Within hybrid DFT (HSE06), BaGeO3 (barium metagermanate) (space group Cmc2_1, #36) is found to have an E_form of -2.34 eV/atom.

Ba4BiO8Pb (space group Cmmm, #65) was studied in DFT (r2SCAN), where its E_form equals -2.22 eV/atom.

MnNaNiO4 (space group P-1, #2) was studied in r2SCAN+rVV10, where its E_form equals -1.77 eV/atom.

ReFe3B2 (space group P6/mmm) was studied in DFT-PBE, where its E_form equals -0.05 eV/atom.

Within DFT (r2SCAN), Fe4Na6O9 (space group P-1, #2) is found to have an E_form of -1.72 eV/atom.

As2Co2Rb (space group I4/mmm, #139) was studied in DFT (r2SCAN), where its E_form equals -0.36 eV/atom.

Within DFT (r2SCAN), MgMnSi (space group P4/nmm) is found to have an E_form of -0.13 eV/atom.

Within r2SCANh, CoEu2O7Si2 (space group P-42_1m, #113) is found to have an E_form of -2.95 eV/atom.

Within DFT (r2SCAN), NbS2Sc (space group P6_3/mmc, #194) (spin-restricted) is found to have an E_form of -1.30 eV/atom.

Within r2SCAN+U+rVV10, Cl4MgMn (space group R-3m, #166) is found to have an E_form of -1.89 eV/atom.

Within DFT (r2SCAN), Cu3Mg2O6 (space group P1, #1) is found to have an E_form of -1.46 eV/atom.

Within r2SCAN+rVV10, ClCoTe (space group P3m1, #156) is found to have an E_form of -0.48 eV/atom.